formula	system	functional	remark	result
Hf(CH3)2 adsorbed on Si-terminated HfSi(210) (axes b < c < a)	-	RPBE//rev-vdW-DF2	the same calculation in rev-vdW-DF2 missed its lab check	E_f [reference phases: Hf(s), CH4(g), H2(g)] 1.22 eV
cyclo[C(CH2CH3)CH(O)CHCHCHCH] surface species on ruthenium (10-11)	-	rev-vdW-DF2	this method missed its lab check	ΔE_f (vs. CH4(g), H2O(g), H2(g)) 5.24 eV
N_O in amorphous In-Ga-Zn-O (In:Ga:Zn = 2:1:2)	fourfold-coordinated O site, originally 1.88 Å from Zn, 2.07 Å from Ga, 2.16 and 2.34 Å from two In, Fermi level at the bottom of the conduction band, ½N2 and ½O2 as references	HSE06	a learned potential made the glass; not checked against measurements, and a related check on crystals missed; a single hole may be bound too weakly; one site in one model	energy of formation for charge state 0 4.74 eV
MoNCl4 adsorbate on the mixed molybdenum/nitrogen termination of beta-Mo2N(001)	-	RPBE//rev-vdW-DF2	the same calculation in rev-vdW-DF2 missed its lab check; some starts fell apart, so it may be short-lived	ΔE_f [Mo(s), HCl(g), NH3(g), H2(g) reference] -3.98 eV
SiH2 on the Ni/Si-terminated (111) surface of NiSi	-	RPBE//rev-vdW-DF2	the same calculation in rev-vdW-DF2 missed its lab check	ΔE_f [SiH4(g)/H2(g) reference] -0.40 eV
absorbed moisture (a single H2O, molecular or as two -OH groups) in low-density amorphous InGaZnO4 at 5.24 g/cc	at a site beside a void where it rests at charge 0 as two hydroxyls, with O bonded to Zn at 2.04 Å, In at 2.15 Å, In at 2.61 Å, and O bonded to Zn at 1.90 Å, Zn at 2.00 Å, Fermi level at the conduction band minimum, against water vapour	DD-PBE0	a learned potential made the glass; not checked against measurements, and a related check on crystals missed; without dispersion; one site in one model	energy of formation for charge state 0 -1.27 eV
SiH2OC(CH3)(CHC(CH3)(O)) adsorbed on Si-terminated MnP-type RhSi(011) (axes b < a < c)	-	optB88-vdW//rev-vdW-DF2	the same calculation in rev-vdW-DF2 missed its lab check	formation energy relative to CH4(g), H2O(g), SiH4(g) and H2(g) 1.84 eV
OH adsorbed on Si-terminated CoSi2(111) precovered with 10.8 O per nm²	1.12 nm² cell	RPBE//rev-vdW-DF2	the same calculation in rev-vdW-DF2 missed its lab check on clean surfaces; the surface itself rearranges; the layer rearranges into a lower form than its reference; an adsorbed state may be short-lived; the layer has a lower arrangement that the search missed; may include a further rebuilding of the surface	ΔE_f [H2O(g)/H2(g) reference] -1.47 eV; E_ads − E_ads(clean surface), positive if weaker -1.09 eV
Ta(CH3O)3 on Si-terminated TaSi2(10-12)	-	rev-vdW-DF2	this method missed its lab check; the surface itself rearranges	ΔE_f [Ta(s), CH4(g), H2O(g), H2(g) reference] -0.29 eV
Ir(CH2CCH2)(ads) on Ir(111)	-	rev-vdW-DF2	this method missed its lab check	E_f [reference phases: Ir(s), CH4(g), H2(g)] 3.74 eV
F on O's site in amorphous In-Ga-Zn oxide (In:Ga:Zn = 3:1:2)	at an O site originally bonded to In at 2.07 Å, In at 2.13 Å, In at 2.15 Å, Fermi level at the conduction band minimum, against ½F2 and ½O2	HISS	a learned potential made the glass; not checked against measurements; one site in one model; the ion has left its site, so it's more like an interstitial near a neutral vacancy	energy of formation for charge state -1 0.06 eV
interstitial O in non-crystalline Ga2O3	Fermi level at the CBM, chemical potential set by ½O2, site forming a peroxide-type O–O dimer in the 0 charge state, with Ga neighbors at 1.88 and 2.08 Å from one atom and 1.88 and 2.01 Å from the other	HSE06 (relaxed in HSE06)	a learned potential made the glass; not checked against measurements, and a related check on crystals missed; one site in one model	energy of formation for charge state 0 1.14 eV; energy of formation for charge state -2 -2.71 eV